Simulation summary

## K3Sr2NpO6 [C2/m]
r2SCAN+U results
neptunium site moment: 1.88 μ_B

## NaCaVO4 [Cmcm]
r²SCAN results
conduction-band density-of-states effective mass: 2.6 m_e
NC (300 K): 1.1e+20 per cm³
energy separation between the two lowest conduction bands: 0.02 eV
mh: 2.6 m_e
hole density-of-states effective mass: 6.1 m_e
effective density of states in the valence band at room temperature: 3.8e+20 per cm³

## Rb6RhF12 [P-1]
HSE06 results
calculated VBM–CBM gap: 2.33 eV

## La3Ru4Ge4 [I-43m]
r²SCAN results
average QTAIM charge of La: 1.45 e
average QTAIM charge of Ru: -0.67 e
average QTAIM charge of Ge: -0.42 e

## Zr2Ti3Ir [P63/mmc]
r²SCAN results
imaginary part of the interband dielectric function at 0.5 eV: 94
imaginary part of the interband dielectric function at 0.75 eV: 70
imaginary part of the interband dielectric function at 1 eV: 56
imaginary part of the interband dielectric function at 1.25 eV: 46
imaginary part of the interband dielectric function at 1.5 eV: 37
imaginary part of the interband dielectric function at 2 eV: 20

## cubic perovskite CsSrCl3
r2SCAN+rVV10 results
stiffness coefficient c11: 61.0 GPa
stiffness coefficient c12: 6.8 GPa
stiffness coefficient c44: 6.7 GPa

## LuCo3P2 [Pmmn]
r²SCAN results
volume: 12.5 Å³ per atom

## BaNiGa3 [Cmcm]
r²SCAN results
average QTAIM charge of Ba: 1.20 e
average QTAIM charge of Ni: -0.61 e
average QTAIM charge of Ga: -0.19 e